- wurtzite gallium nitride, Cu dopant on a Ga site (CuGa), charge -1, spin 1/2, about Cs symmetry, nucleus: Ga with 4 N at 1.90 to 1.96 Å, 3.17 Å from the atom with the most spin, mean of 2 alike: DD-PBE0 on HSE06 geometries CQ(⁶⁹Ga) -15.1 MHz, local spin population from Voronoi analysis -0.001 electrons